compound, case, functional, remark, result
clean Mo(110), "inhibitor layer of hexanethiol (bound by HexSH → C6H13S* + ½ H2), 1.54 nm² surface unit cell", RPBE//r2SCAN+rVV10, r2SCAN+rVV10 missed its lab check on layers' densities and losses, stepwise reaction energy per added molecule for a coverage increase from 0 to 0.7 molecules/nm² -1.56 eV
TiN(100) (clean surface), "inhibitor layer of (dimethylamino)dimethyl(octyl)silane (bound by SiMe2(nOct)(NMe2) → SiC12H28N* + ½ H2), 1.78 nm² surface unit cell", r2SCAN+rVV10, this method missed its lab check on layers' densities and losses; this layer may not form, stepwise reaction energy per added molecule for a coverage increase from 0 to 0.6 molecules/nm² -1.24 eV
"(0001) surface of wurtzite CoO bearing 5.7 bridging OH groups per square nanometre, representing cobalt native oxide", "inhibitor layer of bis(dimethylamino)dimethylsilane (bound by SiMe2(NMe2)2 + H* → SiC4H12N* + C2H7N), 1.40 nm² surface unit cell", optB88-vdW//r2SCAN+rVV10, r2SCAN+rVV10 missed its lab check on layers' densities and losses; this form may be reached only by further steps; this method nearly closes the oxide's gap, stepwise reaction energy per added molecule for a coverage increase from 0 to 0.7 molecules/nm² -1.20 eV